Task: estimate the HSE06 on r²SCAN geometries result for a Ga atom (bonded to 4 O; 3.14 Å from the defect) at an O vacancy (charge +2; the missing O was bonded to 1 Ga and 2 Zn; nearest metals Zn at 2.0 Å, Zn at 2.7 Å, Ga at 2.7 Å, Zn at 2.8 Å and Zn at 3.0 Å) in amorphous oxide of Ga and Zn in the atomic ratio 1:5 (remark: such values missed their lab check; a learned potential made the glass; includes a lasting rearrangement of the glass).
Answer: quadrupole coupling C_Q of ⁷¹Ga 15.4 MHz

Q: What does LAK on r²SCAN geometries give for a Ga atom (bonded to 4 O; 3.11 Å from the defect) at interstitial H (charge -1; as H on metal; nearest metals Zn at 1.6 Å, Zn at 1.8 Å, Ga at 3.1 Å, Ga at 3.2 Å and Zn at 3.3 Å) in amorphous oxide of Ga and Zn in the atomic ratio 1:1 (remark: such values missed their lab check; a learned potential made the glass; usually not the lowest form at this charge)?
A: The quadrupole coupling C_Q of ⁷¹Ga is 13.7 MHz.

Q: What does r2SCAN give for a Ga atom (with a share of the trapped electrons; neighbours O at 1.87, 1.87 and 1.88 Å; nearest metal Ga at 2.44 Å; 1.56 Å from the defect) at an O vacancy (charge 0; the missing O was bonded to 2 Ga and 1 Zn; nearest metals Ga at 1.6 Å, Ga at 1.7 Å, Zn at 2.7 Å, Ga at 3.4 Å and Zn at 3.5 Å) in amorphous In-Ga-Zn-O (In:Ga:Zn = 2:3:1) (remark: such values missed their lab check; a learned potential made the glass)?
A: The quadrupole coupling C_Q of ⁷¹Ga is -18.8 MHz and the field-gradient asymmetry η is 0.58.

Q: What does LAK on r²SCAN geometries give for a Ga atom (bonded to 4 O; to 5 O without the defect; 3.64 Å from the defect) at an O vacancy (charge +2; the missing O was bonded to 4 In; nearest metals In at 2.1 Å, In at 2.2 Å, In at 2.4 Å, In at 2.7 Å and In at 3.2 Å) in amorphous oxide of In and Ga in the atomic ratio 2:1 (remark: such values missed their lab check; a learned potential made the glass)?
A: The quadrupole coupling C_Q of ⁷¹Ga is 25.8 MHz.

Q: What does HSE06 on r²SCAN geometries give for a Ga atom (bonded to 4 O; 3.22 Å from the defect) at an O vacancy holding two H (charge 0; as two H on metals; the missing O was bonded to 3 Ga; nearest metals Ga at 1.7 Å, Ga at 2.1 Å, Ga at 2.9 Å, Ga at 3.2 Å and Ga at 3.5 Å) in Ga2O3 in the amorphous phase (remark: such values missed their lab check; a learned potential made the glass)?
A: The quadrupole coupling C_Q of ⁷¹Ga is -23.4 MHz.

Task: estimate the LAK on r²SCAN geometries result for a Ga atom (with a share of the trapped electrons; neighbours O at 1.90, 1.93 and 2.05 Å; nearest metal Ga at 2.49 Å; 1.74 Å from the defect) at an O vacancy (charge 0; the missing O was bonded to 3 Ga; nearest metals Ga at 1.5 Å, Ga at 1.7 Å, Ga at 2.4 Å, Ga at 3.1 Å and Ga at 3.4 Å) in amorphous Ga-Zn oxide (Ga:Zn = 5:1) (remark: such values missed their lab check; a learned potential made the glass).
Answer: quadrupole coupling C_Q of ⁷¹Ga -37.0 MHz and field-gradient asymmetry η 0.52

Task: estimate the HSE06 on r²SCAN geometries result for a Ga atom (bonded to 4 O; to 5 O without the defect; 3.06 Å from the defect) at an O vacancy (charge +2; the missing O was bonded to 1 In and 2 Ga; nearest metals Ga at 2.1 Å, Ga at 2.3 Å, In at 2.4 Å, Ga at 3.1 Å and Ga at 3.2 Å) in amorphous oxide of In and Ga in the atomic ratio 1:5 (remark: such values missed their lab check; a learned potential made the glass; includes a lasting rearrangement of the glass).
Answer: quadrupole coupling C_Q of ⁷¹Ga 16.5 MHz

Q: What does LAK on r²SCAN geometries give for a Ga atom (bonded to 4 O; 3.16 Å from the defect) at interstitial H (charge -1; as H on metal; nearest metals In at 1.8 Å, In at 2.0 Å, Ga at 2.7 Å, Ga at 2.9 Å and Ga at 3.0 Å) in amorphous oxide of In and Ga in the atomic ratio 1:2 (remark: such values missed their lab check; a learned potential made the glass; usually not the lowest form at this charge)?
A: The quadrupole coupling C_Q of ⁷¹Ga is 13.8 MHz.